Crystal, Space group, Case, Theory, Nearest-neighbor distance of P in the bulk [angstrom], Löwdin charge of P in the bulk [e]
W, #229, "W-site P impurity at the mixed dislocation (b = 1/2⟨111⟩, character angle 71°), b = 1/2⟨111⟩, line direction ⟨111⟩, slip plane (110), defect spacing of 8.2 Å along the line", GGA-PBEsol, 2.71, -0.11